## Bi4FeS7 [C2/m]
hybrid DFT (HSE06) results
calculated direct gap E$_g$^dir: 1.80 eV

## H2 S1 [#57]
hybrid DFT (HSE06) results
calculated direct gap E$_g$^dir: 5.71 eV
calculated band gap including spin-orbit coupling: 5.68 eV